Simulation summary

At the r²SCAN level, Ni4C in Pmma shows a V/N of 10.1 Å^3/atom.

According to r²SCAN, a neutral nitrogen vacancy in SrZrN2 in P4/nmm has a change in total supercell magnetisation on introducing a vacancy of 0.00 Bohr magnetons.

According to r2SCAN+rVV10, HgTe (mercuric telluride) in Pmma has a net magnetic moment μ of 0.00 Bohr magnetons per atom.

According to HSE, GdGe39AsTe7Se32 in P1 has a theoretical VBM–CBM gap of 1.01 eV.

At the r²SCAN level, ordered NiGe0.5Si0.5 in Pmn2_1 shows a ΔEf of -0.36 eV per atom.

According to r²SCAN, Na2ZnGeO4 in I-4 has a K0 of 70 GPa.

At the r2SCAN+rVV10 level, the (001) surface of InAlOTe2 in Cm shows a surface energy σ of 0.13 J/m2.

According to HSE06+D3, Rb2Ag2TeS in Pmma has a theoretical minimum direct band gap of 1.70 eV, a theoretical Eg (with SOC) of 1.56 eV, a mass density of 5.56 g/cm^3 and an energy above the convex hull of competing phases of 25 meV per atom.

According to r²SCAN, K4Mo14N21 in P-6 has a shear modulus μ of 66 GPa and a Young's modulus E of 172 GPa.

At the r²SCAN level, ScIrAl4GeSi in R3m shows a net magnetic moment μ of 0.00 Bohr magnetons per atom.

At the r2SCAN+rVV10 level, RbPt2In3 in P4/nmm shows a ΔEf of -0.46 eV per atom.

At the r2SCAN+rVV10 level, a (110) slab of Ca3Sn2Se5 in I4/mmm shows an ionization potential (IP) of 4.23 eV.

At the r2SCAN+rVV10 level, antifluorite dicalcium stannide shows a V/N of 35.4 Å^3/atom.

At the HSE level, Ir2(SO4)3 (iridium(III) sulfate) in R-3 shows a theoretical VBM–CBM gap of 3.95 eV.

According to r²SCAN, ZnHfN2 in C2/m has a V/N of 12.3 Å^3/atom.

According to HSE, Ga4Al2O9 in C2/m has a ΔEf of -2.35 eV per atom.

According to r2SCAN+rVV10, Y2C2Te in Cmcm has a theoretical VBM–CBM gap of 0.00 eV.

According to HSE, Tl11AgSr12Br24Cl12 in Cm has a theoretical VBM–CBM gap of 4.62 eV.

At the r²SCAN level, Hf2Zr7InC8Sb in P-6m2 shows a theoretical VBM–CBM gap of 0.00 eV.

At the r2SCAN+rVV10 level, BaLa7As6SeS in Pmmm shows a surface energy of the most stable facet and termination of 0.44 J/m2 and a work function of the most stable termination of the lowest-energy surface of 1.35 eV.

At the HSE level, BaTi3O7 (barium trititanate) in C2/m shows a theoretical VBM–CBM gap of 3.81 eV.

At the r²SCAN level, OsZnSi in Fdd2 shows a ΔEf of -0.18 eV per atom.

According to r²SCAN, Yb3Ga2As2S2 in R-3m has a K0 of 65 GPa.

At the GGA-PBEsol level, Pt6Al3Ge2Si in P2_1 shows a K0 of 170 GPa.